Computed values

HSE06 gives CdHgZn2Se4 in Pm, No. 6 a formation energy of -0.69 eV per atom.